Simulation summary

Q: What does r2SCAN+rVV10 give for the reaction Si-CH3 + CH3OH → Si-OCH3 + CH4 of one molecule with one Si-CH3 bond in OSG network (SiCOH) of composition Si22C22O33H66 with as many CH3 groups as silicon atoms (at one 1.85 Å bond picked for a low product, with the attacked Si bonded to 3 O and 1 C, and the leaving C to 3 H and 1 Si at angles of 111°, 111° and 112° to the bond, in the product) (remark: the glass is a bond-switching model)?
A: The interatomic distance from the attacked Si center to the O of the reacting molecule is 1.62 Å.